| Formula | Symmetry | System | Theory | Remark | Smallest-magnitude principal value of the ⁷³Ge hyperfine tensor [MHz] | Germanium-73 hyperfine tensor eigenvalue with the middle absolute value [MHz] | Largest-magnitude principal value of the ⁷³Ge hyperfine tensor [MHz] |
|---|---|---|---|---|---|---|---|
| diamond-cubic Ge | Fd-3m | substitutional Cu impurity, at the measured lattice, charge 0, spin 1/2, about Cs symmetry, nucleus: Ge with 4 Ge at 2.45 to 2.47 Å, 6.12 Å from the atom with the most spin, mean of 4 alike | HSE06 | probably depends on the cell's size; sensitive to the k-mesh; the isotropic part lacks core polarization | -1.35 | -1.43 | -4.96 |
| bixbyite O₃Y₂ | - | Ge–Ge defect pair (Ge_Y–Ge_Y), charge -1, spin 1/2, on the Y site with 6 O at a mean 2.28 Å and the Y site with 6 O at a mean 2.28 Å, about C1 symmetry, nucleus: Ge with 3 O at 1.78 to 1.87 Å, part of the defect and with the most spin | HSE06 | this charge is never the stable one; the isotropic part lacks core polarization | -770 | -771 | -827 |
| rutile GeO₂ | - | substitutional Zn on the Ge site, charge -1, spin 1/2, about D2h symmetry, nucleus: Ge with 6 O at 1.87 to 1.91 Å, 5.32 Å from the atom with the most spin, mean of 4 alike | HSE06 | the isotropic part lacks core polarization | 0.66 | 0.75 | 0.76 |
| diamond cubic Si | - | Ge–Se defect pair (Ge_Si–Se_Si), charge +1, spin 1/2, about C3v symmetry, nucleus: Ge with 3 Si at 2.37 to 2.38 Å and 1 Se at 2.66 Å, part of the defect and with the most spin | HSE06 | probably depends on the cell's size; the isotropic part lacks core polarization | -2.72 | -2.72 | -24.3 |
| zinc-blende SiGe | F-43m | Ag on Si's site, an ordered alloy, charge -1, spin 1, about C3v symmetry, nucleus: Ge with 3 Si at 2.36 to 2.39 Å and 1 Ag at 2.50 Å, 2.5 Å from the atom with the most spin, mean of 3 alike | HSE06 | the ground state is unsure; the isotropic part lacks core polarization | -26.3 | -26.5 | -48.0 |
| wurtzite AlN | P6₃mc | C–Ge defect pair (C_N–Ge_Al), charge -1, spin 1/2, about Cs symmetry, nucleus: Ge with 1 C at 1.91 Å and 3 N at 2.02 to 2.05 Å, part of the defect and with the most spin | HSE06 | this charge is never the stable one; the isotropic part lacks core polarization | -494 | -495 | -525 |
| monoclinic O₂Zr | P2₁/c | Ge–Y defect pair (Ge_Zr–Y_Zr), charge 0, spin 1/2, about C1 symmetry, nucleus: Ge with 6 O at 1.86 to 2.02 Å, part of the defect, 2.87 Å from the atom with the most spin | HSE06 | a lower, rearranged state exists; the isotropic part lacks core polarization | 4.95 | 5.05 | 5.60 |